r²SCAN predicts that Sn diffusing along the Ir(111)/TiN(111) CSL interface (Ti termination) (matched at 16:13 surface cells, rotated by 13.9°, TiN strained by 0.8% and 0.8%) (remark: this method missed its lab check; an idealized interface) has an excess energy of Sn on a substitutional site over the most favorable Sn configuration there of 0.00 eV.